Computed values

Formula  Space group  System  Functional  Remark  Distance between the Ni-Al neighbours that the load stretches most (at 21% shear strain) [Å]  Distance between the Ni-Al neighbours that the load stretches most (at 24.5% shear strain) [Å]  Distance between the Ni-Al neighbours that the load stretches most (at 28% shear strain) [Å]  Distance between the Ni-Al neighbours that the load stretches most (at 31.5% shear strain) [Å]
NiAl  Pm-3m  in shear on (110) along [001], other stresses relaxed  r²SCAN  past the first instability in r2SCAN  2.806  2.870  2.935  2.999